Simulation summary

compound; case; functional; remark; result
aqueous-phase reaction of OH⁻ with Si(OH)3-SiH3 (Si cluster model) that breaks the Si-Si bond; explicit solvation by 4 further H2O, 1 mol dm⁻³ etchant, by an associative mechanism; DLPNO-CCSD(T)/CBS//B3LYP-D4 plus ωB97M-V/SMD solvation; this method missed its lab check; "Gibbs energy of the reactant complex relative to the separated reactants (25 °C) -22.7 kJ/mol; Gibbs energy of the first transition state relative to the separated reactants (Si-O forms, 25 °C) 36.4 kJ/mol; Gibbs energy of the intermediate relative to the separated reactants (adduct, 25 °C) 12.1 kJ/mol; Gibbs energy of the second transition state relative to the separated reactants (Si-Si breaks and H transfer, 25 °C) 22.9 kJ/mol; Gibbs energy of the product complex relative to the separated reactants (25 °C) -121.1 kJ/mol"
aqueous GeCl2(OH)-OGeH3 + OH⁻ reaction (Ge–O cleavage, GeO2 cluster model); explicit solvation by 3 further H2O, 1 mol dm⁻³ etchant, by an associative mechanism; ωB97M-V/C-PCM//B3LYP-D4; this method missed its lab check; "Gibbs energy of the reactant complex relative to the separated reactants (25 °C) -30.1 kJ/mol; Gibbs energy of the first transition state relative to the separated reactants (Ge-O forms and 2 H transfers, 25 °C) -1.7 kJ/mol; Gibbs energy of the first intermediate relative to the separated reactants (adduct, 25 °C) -78.7 kJ/mol; Gibbs energy of the second transition state relative to the separated reactants (Ge-O forms, 25 °C) -47.8 kJ/mol; Gibbs energy of the second intermediate relative to the separated reactants (adduct, 25 °C) -57.8 kJ/mol; Gibbs energy of the third transition state relative to the separated reactants (3 H transfers, 25 °C) -25.6 kJ/mol"
aqueous cleavage of the Si-N bond of Si(NH2)3-N(SiH3)2 (a cluster model of silicon nitride) by NH2OH (by its O); explicit solvation by 3 further H2O, 1 mol dm⁻³ etchant, by an associative mechanism; ωB97M-V/SMD//B3LYP-D4; this method missed its lab check; "Gibbs energy of the reactant complex relative to the separated reactants (25 °C) 21.1 kJ/mol; Gibbs energy of the first transition state relative to the separated reactants (Si-O forms, 25 °C) 71.5 kJ/mol; Gibbs energy of the first intermediate relative to the separated reactants (adduct, 25 °C) 3.1 kJ/mol; Gibbs energy of the second transition state relative to the separated reactants (H transfer, 25 °C) 34.4 kJ/mol; Gibbs energy of the second intermediate relative to the separated reactants (adduct, 25 °C) 33.0 kJ/mol; Gibbs energy of the third transition state relative to the separated reactants (Si-O forms, 25 °C) 68.1 kJ/mol"
aqueous cleavage of the Si-O bond of Si(CH(CH3)2)(OH)2-OSiH3 (a cluster model of a low-k film or a silane's monolayer) by OH⁻; explicit solvation by 3 further H2O, 1 mol dm⁻³ etchant, by an associative mechanism; ωB97M-V/C-PCM//B3LYP-D4; this method missed its lab check; "Gibbs energy of the reactant complex relative to the separated reactants (25 °C) -12.3 kJ/mol; Gibbs energy of the first transition state relative to the separated reactants (Si-O forms, 25 °C) 42.6 kJ/mol; Gibbs energy of the intermediate relative to the separated reactants (adduct, 25 °C) 30.4 kJ/mol; Gibbs energy of the second transition state relative to the separated reactants (Si-O breaks, 25 °C) 38.0 kJ/mol; Gibbs energy of the product complex relative to the separated reactants (25 °C) -10.5 kJ/mol"